Calculated properties

Formula & System & Functional & Remark & Result \\
\hline
sodium–lutetium neutral-atom pair in isolation & lowest electronic state found, relative to the separate atoms & scalar-relativistic r²SCAN & not checked against measurements & interaction energy (2 Å apart) 2.614 eV; interaction energy (2.2 Å apart) 1.403 eV; interaction energy (2.4 Å apart) 0.728 eV; interaction energy (2.6 Å apart) 0.368 eV; interaction energy (2.8 Å apart) 0.022 eV; interaction energy (3 Å apart) -0.198 eV \\
cadmium–tin neutral-atom pair in isolation & lowest electronic state found, relative to the separate atoms & scalar-relativistic CCSD(T) & not checked against measurements & interaction energy (1.5 Å apart) 31.98 eV; interaction energy (1.6 Å apart) 20.87 eV; interaction energy (1.8 Å apart) 8.798 eV; interaction energy (2 Å apart) 3.458 eV; interaction energy (2.2 Å apart) 1.057 eV; interaction energy (2.4 Å apart) 0.012 eV \\
silicon–chromium neutral-atom pair in isolation & lowest electronic state found, relative to the separate atoms & scalar-relativistic ωB97M-V & not checked against measurements & interaction energy (1 Å apart) 63.53 eV; interaction energy (1.1 Å apart) 39.43 eV; interaction energy (1.2 Å apart) 24.76 eV; interaction energy (1.3 Å apart) 15.64 eV; interaction energy (1.4 Å apart) 9.762 eV; interaction energy (1.5 Å apart) 5.917 eV \\
copper–cesium neutral-atom pair in isolation & lowest electronic state found, relative to the separate atoms & scalar-relativistic MP2 & not checked against measurements & interaction energy (1.4 Å apart) 27.28 eV; interaction energy (1.5 Å apart) 17.50 eV; interaction energy (1.6 Å apart) 11.07 eV; interaction energy (1.8 Å apart) 4.103 eV; interaction energy (2 Å apart) 1.137 eV; interaction energy (2.2 Å apart) -0.209 eV \\